DFT results

Crystal	Symmetry	Case	Theory	Surface energy per unit area [J m⁻²]
MnFe4Ge6	C2	(111) surface	r2SCAN	1.16